Simulation summary

r2SCAN+rVV10 run on C7H6BrN3O in P-1, No. 2 finished: N 2p orbital occupancy per atom = 3.5, band center ε_2p − E_VBM of occupied N states = -5.57 eV, Br 4p orbital occupancy per atom = 5.0, band center ε_4p − E_VBM of occupied Br states = -2.93 eV
r²SCAN run on Rh2AgB in R-3m, No. 166 finished: enthalpy of formation = -0.15 eV/atom
r2SCAN+U run on Y4MgV3O12 in P-1 finished: C24 = -0.9 GPa, C25 = -1.8 GPa, C26 = 9.1 GPa, C34 = 9.7 GPa, C35 = 4.3 GPa, C36 = 2.9 GPa
r2SCAN+U run on Mn6O7F5 in Cm, No. 8 finished: energy separation to the next valence band of the same spin = 0.00 eV
r²SCAN run on La2Zn in P4/mmm, No. 123 finished: minimum lanthanum–zinc bond distance d_min = 3.22 angstrom, nearest-neighbour La–La distance = 3.65 angstrom
r²SCAN run on LiAc2PuS5 in Cmc21, No. 36 finished: electric field gradient (EFG) V_zz at lithium nuclei = 0.147 ×10²¹ V/m², Li-site field-gradient asymmetry parameter = 0.41, modulus of the lithium nuclear quadrupole coupling e²Qq/h = 0.142 MHz, position of the highest-frequency peak in the lithium NQR spectrum = 0.073 MHz
r²SCAN run on ZrHg3 in Pm-3m, No. 221 finished: imaginary part of the dielectric constant due to interband transitions at 3 eV = 13, imaginary part of the dielectric constant due to interband transitions at 5 eV = 9.1
r2SCAN+rVV10 run on Ag2PtBr6 in R-3, No. 148 finished: valence-band hole effective mass within the ab plane = 2.1 m_0, m_h* along c = 5.3 m_0